- Mg2SbN (P63/mmc, no. 194): DFT-r2SCAN plasma frequency along a 7.95 eV, plasma frequency along b 7.95 eV, plasma frequency along c 0.11 eV
- K2GeO3 (potassium metagermanate) (Cmc21, no. 36): r²SCAN0 magnetic moment 0.0 μB/atom
- TaW (Pm-3m, no. 221): r²SCAN, from the Fermi surface mean plasma frequency 8.06 eV
- As2Te2Se (P21/c, no. 14), temperature: 600, bands: hse06, carriers: electrons, doping: 19: phonons at Γ and the response to a field (r²SCAN+rVV10) static permittivity, as AMSET was given it 17.7, polar phonon's effective energy 12 meV
- InS (Pbca), temperature: 300: DFT-r2SCAN lattice thermal conductivity along c at 300 K by the Boltzmann equation in r2SCAN 7.09 W/(m K)
- 4H-aluminum nitride: GW (G₀W₀@r²SCAN) calculated band gap 6.1 eV [experimental value: AlN (4H, P63mc): band gap = 5.9 eV (film, 298 K, approximate value, epitaxial layer on 4H-SiC, reflectance spectra)]
- BaRe2O6 (Pbam, no. 55): r²SCAN, with independent particles film's extinction coefficient k at 193 nm 0.46, film's refractive index n at 193 nm 1.70
- LaZn3Sb3 (R-3, no. 148): HSEsol formation energy -0.5 eV/atom